First-principles data

Crystal & System & Functional & Remark & Energy measured from the phase-separated perovskites 0.75 BaTiO₃ + 0.25 NaNbO₃ [meV per formula unit] \\
\hline
perovskite-phase BaTiO₃ with Na occupying 2 of the Ba sites and Nb occupying 2 of the Ti sites in 8 formula units & one SQS supercell, lattice and ions fully relaxed & DFT-LDA & not checked against measurements & 72.9 \\